First-principles data

[r2SCAN] AlN [No. 186], ordered Zn-for-Al substitution (1 per 8 Al sites), wurtzite, charge-neutral Al₇ZnN₈ supercell, space group P3m1, uniaxial tension along [0001], other stress components relaxed: interatomic distance of the most elongated Al-N neighbor pair at 12.5% strain in tension = 2.167 Å, interatomic distance of the most elongated Al-N neighbor pair at 15% strain in tension = 2.342 Å, interatomic distance of the most elongated Al-N neighbor pair at 15.6% strain in tension = 2.415 Å, interatomic distance of the most elongated Al-N neighbor pair at 15.9% strain in tension = 2.539 Å
[r2SCAN] GaN [No. 186], ordered Al-for-Ga substitution (1 per 6 Ga sites), wurtzite phase, neutral Ga₅AlN₆ cell with P31m symmetry, sheared on the (101̄0) plane in the [1̄21̄0] direction, all other stresses relaxed to zero: length of the most stretched Al–N bond at 17.5% shear strain = 1.930 Å, length of the most stretched Al–N bond at 21% shear strain = 1.939 Å, length of the most stretched Al–N bond at 24.5% shear strain = 1.949 Å, length of the most stretched Al–N bond at 28% shear strain = 1.957 Å, length of the most stretched Al–N bond at 31.5% shear strain = 1.964 Å